{"formula": "MnBi2", "sg": "I4/mcm", "xc": "r2SCAN", "calculated bandgap energy [eV]": 0.00}
{"formula": "HgCd2Br4Cl2", "sg": "R-3m", "case": "(01-15)-oriented surface", "xc": "r²SCAN+rVV10", "surface energy per unit area [J m⁻²]": 0.27}
{"formula": "Y2AlGe", "sg": "Amm2", "xc": "PBE", "atomic volume [A^3/atom]": 23.9}
{"formula": "TiN electrode on a HfO2/SiO2 bilayer (2.8 nm/0.7 nm) with the oxygen plane missing 3 of its atoms, the contact plane missing 4 and the second plane containing 4 carbon", "xc": "PBE", "interface separation work (W_sep) [J m⁻²]": 9.09}